A defect pair of sulfur incorporated on the oxygen sublattice and iron incorporated on the gallium sublattice in beta-Ga$_{2}$O$_{3}$ (charge +2, spin 5/2, on the O site with 3 Ga at a mean 1.91 Å and the Ga site with 6 O at a mean 2.00 Å, about C1 symmetry, nucleus: O with 3 Ga at 1.88 to 2.13 Å and 1 Fe at 2.02 Å, 2.02 Å from the atom with the most spin) was studied in r2SCAN on HSE06 geometries (remark: in a test radical the isotropic part was over 25% off the all-electron value), where its isotropic hyperfine interaction with the oxygen-17 nucleus equals -12.3 MHz and its ¹⁷O dipolar hyperfine coupling T (A∥ = a$_{iso}$ + 2T) equals -3.21 MHz. An O atom (in O3; bonded to O, and to Si of the surface) of reacted O3 (turned into ClO3 (with Cl from the slab, on Si)) on (101) facet of SiO$_{2}$ in the α-cristobalite phase capped with 4.9 Cl per nm² (coverage = 0.61/nm2) was studied in HSE06 ΔSCF on r2SCAN+rVV10 geometries (remark: its lab check passed, but had no case like this; other products may be lower; less sure, as electrons probably drifted into a level that the hole pulls down), where its O 1s core ionization energy (relative to the vacuum level of the surface with no adsorbate, calibrated using one experimental peak) equals 538.49 eV and its O 1s core-level shift with respect to the substrate line equals 0.08 eV. Within BEEF-vdW on rev-vdW-DF2 geometries, an ordered monolayer of the carboxylic acid C3H6O2 (R-COOH → RCOO* + ½ H2, R = ethyl) on bare Pt(111) surface (3.75 × 10¹⁴ molecules/cm², 1 per cell) (remark: not checked against measurements) is found to have an average reaction energy per adsorbate (uncoated surface and gas as reference, negative = favourable) of -0.07 eV and a φ (uncoated substrate) of 5.93 eV. An F atom (bonded to Mo, and to Al of the surface; one of 3 alike) of intact adsorbed MoF6 on clean Al(111) surface (coverage = 0.91/nm2) was studied in r2SCAN ΔSCF on r2SCAN+rVV10 geometries (remark: not checked against measurements; at best metastable, as a reacted form is lower), where its ΔBE(F 1s) vs. F bonded to Mo in MoF$_{6}$(g) (adsorbate-free surface work function Φ added) equals -3.77 eV, its F 1s BE shift, initial-state part (adsorbate-free surface WF added, reference: F bonded to Mo in gas-phase MoF$_{6}$) equals -1.75 eV and its F 1s BE shift due to final-state effects, referenced to F bound to Mo in MoF$_{6}$ vapor (WF of the adsorbate-free surface added to the BE) equals -2.02 eV. An O atom (bonded to 3 Ga; to 1 In and 3 Ga without the defect; 3.42 Å from the defect) at an O vacancy with two H 4.2 and 7.2 Å away (charge +2; as one H on metal and a hydroxyl; the missing O was bonded to 3 Ga; the metals nearest to the vacant site are Ga at 1.9 Å, Ga at 2.2 Å, Ga at 2.3 Å, Ga at 3.0 Å and Ga at 3.0 Å) in amorphous In-Ga mixed oxide with a molar In-to-Ga ratio of 1:5 was studied in LAK on r2SCAN geometries (remark: such values missed their lab check; a learned potential made the glass), where its oxygen-17 quadrupolar coupling C_Q equals 4.53 MHz. Within rev-vdW-DF2, the band of the Si-H stretch of SiH bonded to three Si (the lower in wavenumber of 2 such; one mode per cell) at the reacting site after the step Si-H* + Hf(NEt2)4 → Si-Hf(NEt2)3* + HNEt2 on hydrogen-terminated silicon (100)-(2×1) with one hydrogen atom at each end of every dimer (lateral cell size 1.2 nm²) (remark: not checked against measurements; the product may have lower forms) is found to have an infrared band strength per cell for out-of-plane polarisation of 13 km/mol. A C atom (bonded to 3 H and C; one of 4 alike) of intact adsorbed SiH2(NEt2)2 on pristine ($\bar{1}$11) facet of m-ZrO$_{2}$ (coverage = 0.75/nm2) was studied in r2SCAN ΔSCF on r2SCAN+rVV10 geometries (remark: not checked against measurements), where its C 1s BE shift relative to C bonded to 3 H and C in isolated gas-phase BDEAS equals -0.45 eV, its initial-state part of the C 1s shift (relative to C bonded to 3 H and C in gaseous SiH2(NEt2)2) equals 0.54 eV and its final-state (screening) part of the C 1s shift (relative to C bonded to 3 H and C in gaseous SiH2(NEt2)2) equals -0.99 eV. An In atom (bonded to 6 O; 2.70 Å from the defect) at an O vacancy with one H 2.2 Å away (charge -1; as H on metal; the missing O was bonded to 4 In; the metals nearest to the vacant site are In at 1.8 Å, In at 2.0 Å, In at 2.4 Å, In at 2.6 Å and In at 3.7 Å) in a-In–Ga–Zn–O with cation ratio In:Ga:Zn = 3:1:1 was studied in HSE06 on r2SCAN geometries (remark: such values missed their lab check, which had only other elements; a learned potential made the glass; it may ionize in a larger cell; metals trap two of the electrons, and in HSE06 such forms are almost never as stable as charge +1), where its ¹¹⁵In C_Q equals 198 MHz.